Computed values

formula & symmetry & functional & static dielectric constant \\
\hline
AgGaSiO₄ & R3c & r2SCAN meta-GGA & 4.4 \\